First-principles data

Ti4NbCo5 [P4/mmm] was studied in DFT-r2SCAN, where its average QTAIM atomic volume of Ti equals 9.9 Å^3, its average QTAIM atomic volume of Nb equals 14.7 Å^3 and its average QTAIM atomic volume of Co equals 16.4 Å^3.
Within DFT-r2SCAN, Fe2Ni2Ir [C2/m] is found to have an average QTAIM atomic volume of Fe of 10.3 Å^3, an average QTAIM atomic volume of Ni of 11.1 Å^3 and an average QTAIM atomic volume of Ir of 17.6 Å^3.
Within DFT-r2SCAN, Y2Ga3Si2 [C2/m] is found to have an average QTAIM atomic volume of Y of 15.7 Å^3, an average QTAIM atomic volume of Ga of 19.7 Å^3 and an average QTAIM atomic volume of Si of 21.9 Å^3.
Within r2SCAN+rVV10, (NH4)2ZnF4 [P21/c] is found to have an average QTAIM atomic volume of N of 14.9 Å^3, an average QTAIM atomic volume of H of 2.3 Å^3, an average QTAIM atomic volume of Zn of 8.4 Å^3 and an average QTAIM atomic volume of F of 14.0 Å^3.
NaOH·H2O [Pbca] was studied in r2SCAN+rVV10, where its average QTAIM atomic volume of Na equals 8.5 Å^3, its average QTAIM atomic volume of O equals 18.5 Å^3 and its average QTAIM atomic volume of H equals 1.9 Å^3.
NbV2Ir [Ama2] was studied in DFT-r2SCAN, where its average QTAIM atomic volume of Nb equals 14.1 Å^3, its average QTAIM atomic volume of V equals 10.8 Å^3 and its average QTAIM atomic volume of Ir equals 23.1 Å^3.
TiNbB4 [Immm] was studied in DFT-r2SCAN, where its average QTAIM atomic volume of Ti equals 8.4 Å^3, its average QTAIM atomic volume of Nb equals 11.3 Å^3 and its average QTAIM atomic volume of B equals 8.4 Å^3.
Within DFT-r2SCAN, CoNi15 [P4/mmm] is found to have an average QTAIM atomic volume of Co of 10.3 Å^3 and an average QTAIM atomic volume of Ni of 10.6 Å^3.
Sc2C [P-3m1] was studied in DFT-r2SCAN, where its average QTAIM atomic volume of Sc equals 17.4 Å^3 and its average QTAIM atomic volume of C equals 19.3 Å^3.
Within r2SCAN+rVV10, C9H24Cl2N2O [P-1] is found to have an average QTAIM atomic volume of C of 8.4 Å^3, an average QTAIM atomic volume of H of 5.8 Å^3, an average QTAIM atomic volume of O of 16.6 Å^3, an average QTAIM atomic volume of N of 10.3 Å^3 and an average QTAIM atomic volume of Cl of 35.6 Å^3.
Within DFT-r2SCAN, KGaAsH [P3m1] is found to have an average QTAIM atomic volume of K of 21.3 Å^3, an average QTAIM atomic volume of Ga of 17.2 Å^3, an average QTAIM atomic volume of As of 35.0 Å^3 and an average QTAIM atomic volume of H of 11.2 Å^3.
Within DFT-r2SCAN, NiIn2S4 [Imma] is found to have an average QTAIM atomic volume of Ni of 10.8 Å^3, an average QTAIM atomic volume of In of 17.2 Å^3 and an average QTAIM atomic volume of S of 25.3 Å^3.
Within DFT-r2SCAN, Cu3AlTe4 [P-43m] is found to have an average QTAIM atomic volume of Cu of 15.8 Å^3, an average QTAIM atomic volume of Al of 7.6 Å^3 and an average QTAIM atomic volume of Te of 35.8 Å^3.
Within DFT-r2SCAN, SrZn2Ga5 [Immm] is found to have an average QTAIM atomic volume of Sr of 19.7 Å^3, an average QTAIM atomic volume of Zn of 17.6 Å^3 and an average QTAIM atomic volume of Ga of 20.1 Å^3.
Within DFT-r2SCAN, ScCuSi2 [Cmcm] is found to have an average QTAIM atomic volume of Sc of 11.4 Å^3, an average QTAIM atomic volume of Cu of 15.0 Å^3 and an average QTAIM atomic volume of Si of 17.5 Å^3.
Within DFT-r2SCAN, La2Ir2Ag [Immm] is found to have an average QTAIM atomic volume of La of 21.3 Å^3, an average QTAIM atomic volume of Ir of 25.0 Å^3 and an average QTAIM atomic volume of Ag of 21.4 Å^3.